LDA predicts that Na₂Li₄MnCl₈ in I4/mmm, No. 139 has a max. atomic spin moment ms of 4.518 μ_B and an enthalpy of mixing ΔH_mix from the Fm3̄m end members Na₆MnCl₈ and Li₆MnCl₈ of 26.23 meV per atom.
PBEsol+D3(BJ) gives an isolated sheet of gallium monosulfide in R3̄m, No. 166 (2 layers) a cleaving energy of 0.45 J/m2.